Calculated properties

Ir adatom (single) on Ir(111), top layer Ir_3Cu in composition
functional: r²SCAN+rVV10
remark: the added element's arrangement is assumed
distance to the nearest Ir atom (at the easiest hop's saddle): 2.35 Å
height above the clean surface's outermost atom (at the easiest hop's saddle): 1.63 Å
Bader charge (at the easiest hop's saddle): -0.13 e
magnitude of its Hirshfeld spin moment (at the easiest hop's saddle): 1.14 μB

a single W adatom on one layer of pseudomorphic Ir on Ru(0001)
functional: r²SCAN+rVV10
remark: the added element's arrangement is assumed
distance to the nearest Ir atom (at its lowest site): 2.34 Å
height above the clean surface's outermost atom (at its lowest site): 1.77 Å
Bader charge (at its lowest site): 0.83 e
magnitude of its Hirshfeld spin moment (at its lowest site): 0.00 μB
energy in the hcp hollow less that in the fcc hollow: -0.273 eV